Computed values

With harmonic transition-state theory on rev-vdW-DF2, we obtain for the reaction Mo(CO)2* → Mo(CO)* + CO* on Mo(110) precovered with 11.6 C per nm² (1.12 nm² cell) (remark: this method missed its lab check on clean surfaces' barriers; the surface itself rearranges; the layer rearranges into a lower form than its reference; the layer has a lower arrangement that the search missed; counts from the reactant's rearranged layer; the search may have missed a lower arrangement of the layer; may include a further rebuilding of the surface) a log10 of the forward rate constant in s⁻¹ (200 °C) of -0.5, a log10 of the forward rate constant in s⁻¹ (300 °C) of 1.9, a log10 of the forward rate constant in s⁻¹ (400 °C) of 3.5 and a log10 of the backward rate constant in s⁻¹ (300 °C, per site at unit coverages) of 5.0.

Calculations on the etch step (*N)3SiF + H(g) → (*N)2SiF• + *NH (H• breaking the Si-N back bond, from the N side) on a-Si₃N₄ slab carrying 4.3 F and 4.3 NH per nm² of surface (at a site with one Si that starts bonded to F at 1.58, N at 1.73, N at 1.77 and N at 1.80 Å, whose 1.73 Å bond breaks, 1.16 nm² cell) with r2SCAN+rVV10 (remark: its edge-sharing tetrahedra may be unusually reactive; one patch of a glass that a learned potential made; one site of one small amorphous model; other bonds change too; the surface is metastable, as it has a lower form) yield a change in the cell's outward dipole (with the products adsorbed, from the surface before the step) of 0.09 e Å.

With HSE06 ΔSCF on r2SCAN geometries, we obtain for the vacancy–niobium complex (V_W–Nb_W) in tungstenite (tungsten disulphide) (#194) (2H polytype, at the measured lattice, charge -1, atom: Nb with 6 S at 2.40 to 2.47 Å and 1 W at 3.04 Å, part of the defect) (remark: such values missed their lab check, which had only other elements) a core-level Nb 3d binding-energy shift (relative to Nb on W's site at charge -1) of 0.41 eV.

With r2SCAN+rVV10, we obtain for the reaction Te-O + HF → Te-F + H-O of one molecule with one Te-O bond in non-crystalline TeO₂ (at one 1.91 Å bond picked as typical, with the attacked Te bonded to 3 O, and the leaving O to 2 Te at an angle of 131° to the bond) (remark: this method missed its lab check on reaction energies; a learned potential made the glass; the molecule splits at another bond first; the attacked bond doesn't fully break) a free energy of reaction (each gas at 1 bar, 25 °C) of 0.24 eV, a free energy of reaction (each gas at 1 bar, 400 °C) of 0.78 eV and a free energy of reaction (each gas at 1 bar, 900 °C) of 1.46 eV.